DFT results

Q: What does a mean-field microkinetic model on rev-vdW-DF2 (worse than guessing on published processes) give for thermal Ru ALD on Ru(10-15) using a Ru(EtCp)2/O2/H2 pulse sequence (doses: 10 Pa for 2 s then 100 Pa for 10 s then 100 Pa for 10 s, with 5 s purges) (remark: this model missed its lab check; every site acts as a step edge in the model; the precursor already loosens a ligand as it lands; the model has no sink for the precursor's carbon, so any that stays limits growth; self-limited growth)?
A: The net Ru GPC at 200 °C is 1.5 atoms/nm², the net Ru GPC at 300 °C is 1.5 atoms/nm² and the net Ru GPC at 400 °C is 1.3 atoms/nm².

Q: What does PBE0-D3(BJ)//ωB97X-D3(BJ) give for gaseous PtBr⁺ (triplet, cation of: platinum monobromide) (remark: the singlet is spin-contaminated, so the true gap is probably about twice this)?
A: The electronic energy of the singlet state with respect to the triplet state is 0.11 eV.

Q: What does optB88-vdW//rev-vdW-DF2 give for SiH2N(CH3)2* → SiHN(CH3)2* + H* on the Si-terminated tetragonal WSi2(112) surface (remark: the same calculation in rev-vdW-DF2 missed its lab check)?
A: The activation energy from the adsorbed reactant is 0.59 eV.

Q: What does DFT (r2SCAN) give for La on Hf's site in HfZrO4 (Cmmm)?
A: The QTAIM charge of the La atom with the defect in the -1 charge state is 2.16 e.

Q: What does rev-vdW-DF2 give for subsurface interstitial O under the ferromagnetic Co(0001) surface (2.1 O atoms/nm², most stable site up to 2.15 Å deep) (remark: this method missed its lab check on pure metals)?
A: The ΔE_abs of O vs. gas-phase H2O − H2 (negative = exothermic) is 2.16 eV and the ΔE vs. O(ads) is 2.54 eV.

Q: What does scalar-relativistic CCSD(T) give for an isolated pair of neutral Se and Nb atoms (lowest electronic state found, relative to the separate atoms) (remark: not checked against measurements; less sure, as one determinant describes the pair poorly)?
A: The interaction energy at a separation of 1.2 Å is 72.49 eV.

Q: What does hybrid DFT (HSE06) give for A15 Ta3Sn (r2SCAN-optimized geometry)?
A: The average carrier speed at the Fermi level is 4.60 ×10⁵ m/s.

Q: What does ωB97X-D3(BJ) give for gaseous Mo(SiH3)Cp(CO)3?
A: The permanent dipole moment is 4.25 D.

Q: What does DFT-LDA give for wurtzite Al0.67Sc0.33N in which Be replaces 18.8% of the cations and 6.25% of the N sites are left vacant for charge compensation (zero stress, one Al23Sc16Be9N45 special quasirandom structure (SQS), single-domain) (remark: not checked against measurements)?
A: The piezoelectric coefficient e33 is 3.03 C/m², the piezoelectric coefficient e31 is -0.64 C/m², the piezoelectric coefficient e15 is -0.08 C/m² and the effective thin-film piezoelectric coefficient e31,f is -3.00 C/m².

Q: What does RPBE//r²SCAN+rVV10 give for the reaction O(surface) + 2 HF(g) → 2 F(surface) + H2O(g) on rearranged F-containing amorphous HfO2 after replacement of 3.3 O/nm² with 2 F each (1.20 nm² supercell) (remark: not checked against measurements; a rebuilt layer, which a real surface needn't reach; one patch of a glass that a learned potential made; the slab may be too thin)?
A: The cumulative average reaction energy up to this coverage, starting from zero is -1.21 eV and the mean ΔE_rxn from 2.5 nm⁻² up to this coverage is -0.96 eV.

Q: What does DD-PBE0 on r²SCAN+rVV10 cells give for silicon-rich hydrogenated amorphous silicon nitride (SiN:H) with 13% H (remark: the glass is a bond-switching model)?
A: The theoretical tail-to-tail band gap is 4.03 eV.

Task: estimate the hybrid DFT (HSE06) result for interstitial P in cubic BAs (F-43m) (with the pure elements as reservoirs) (remark: a lower state may be missing; not checked against measurements).
Answer: ΔEf(q = +1) with the Fermi energy at the VBM 6.21 eV and ΔEf(q = 0) with the Fermi energy at the VBM 6.90 eV